Simulation summary

Within DFT-r2SCAN, orthorhombic ordered Sc₂In₀.₅Al₀.₂₅Ga₀.₂₅ (space group Imm2) is found to have a mean distance from Ga to its 11 nearest neighbours of 3.106 Å.